DFT results

compound & space group & method & enthalpy of formation [eV per atom] \\
\hline
monoclinic BiBr₂SbSr₄ & P2/m & r2SCAN+rVV10 & -1.65 \\
LuCo(CO3)2 & R-3 & r2SCAN+U & -1.98 \\
rhombohedral AmNa₆O₆ & R3̄ & r²SCAN & -1.88 \\
trigonal AuCoSn₂ & P3̄m1 & r²SCAN & -0.03 \\
WIr2 & Cmcm & r²SCAN & -0.34 \\
hexagonal In₂Ni₃Sr & P6/mmm & r²SCAN & -0.16 \\
tetragonal AuHfPd & I4mm & r²SCAN & -0.81 \\
tetragonal In₈Zn & I4/mmm & r²SCAN & 0.04 \\
triclinic AgBaO₈S₂ & P1̄ & r²SCAN & -1.71 \\
cubic F₆IrLa & Fm3̄m & r²SCAN & -2.92 \\
Sc5Au2In4 & Pbam & r²SCAN & -0.69 \\
cubic AgLaZn₂ & F4̄3m & r²SCAN & -0.22 \\
tetragonal CdF₆InNa & P4₂nm & r²SCAN & -2.76 \\
YScMo2 & P4mm & r²SCAN & 0.11 \\
orthorhombic Ge₄Nb₃Ni₄ & Immm & r²SCAN & -0.40 \\
cubic AlCrV₆ & Pm3̄ & r²SCAN & -0.07 \\
NaMn2Se3 & P-3m1 & r²SCAN & -0.99 \\
monoclinic Ca₂LaLiTe₄ & P2/m & r2SCAN+rVV10 & -1.74 \\
SrCaGe2O6 & C2/c & r²SCAN & -2.47 \\
triclinic AlInSe₂ & P1̄ & r2SCAN+rVV10 & -0.77 \\
trigonal Ga₂Mg₂S₄Se & P3̄m1 & r2SCAN+rVV10 & -1.16 \\
orthorhombic Ba₂Bi₂Mg & Ibam & r2SCAN+rVV10 & -1.02 \\
monoclinic Ag₂InSc₈ & C2/m & r²SCAN & -0.19 \\
tetragonal Ga₂LaNb₂ & I4/mmm & r²SCAN & -0.38 \\